## zirconium(III) nitride (Fm-3m, No. 225), in biaxial tension in (111), equal strains in the plane, free along its normal
r2SCAN results
remark: past the first instability in r2SCAN
length of the most stretched Zr–N bond at 20% biaxial strain: 2.408 angstrom